Th3IrH4O4 [Amm2] was studied in DFT-r2SCAN, where its formation energy equals -2.33 eV atom⁻¹.

Within DFT-r2SCAN, Fe4Pd [I4/mmm] is found to have a shear elastic modulus of 64 GPa and a Young's modulus of 172 GPa.

Within DFT-r2SCAN, the (213) facet of Mn4PdPt3 [I4/mmm] is found to have a surface energy σ of 1.97 J/m².

The (102) facet of Pt2Al3Si [P4/nmm] was studied in DFT-r2SCAN, where its work function φ equals 4.44 eV.

ordered Ga0.75Al0.25As [I-42m] was studied in DFT-HSE06, where its computed smallest direct band-gap energy E_g,dir equals 1.70 eV. Measurements on Ga0.75Al0.25As (alloy, F-43m) find a band gap of 1.81 eV (film, 300 K, direct, reflectivity).

RhPdZn2 [Fm-3m] was studied in DFT-r2SCAN, where its V/N equals 13.5 Å^3/atom.

Within derived from the RPA on a second structure type (on r2SCAN's orbitals), LaPtSb [F-43m] (type: ZrBeSi) is found to have an absolute energy difference with respect to the ZrBeSi-type polymorph in the random-phase approximation of 34 meV/atom.

V3BN4 [P63mc] was studied in DFT-r2SCAN, where its ρ equals 5.72 g/cm3, its formation energy with respect to competing phases equals 262 meV/atom, its cohesive energy E_c equals 6.02 eV atom⁻¹ and its density of states at the Fermi level equals 0.22 per eV per atom.